First-principles data

compound; symmetry; method; result
tetragonal Na2ZnSiTe4; I-4, #82; AK13; "ε_∞ (isotropic average) 4.931; directionally averaged long-wavelength refractive index 2.220"
trigonal K2TiCl6 (potassium hexachlorotitanate(IV)); P-3m1, #164; r²SCAN; "ε_∞ (isotropic average) 3.260; directionally averaged long-wavelength refractive index 1.806; Δn (n_e − n_o) -0.020"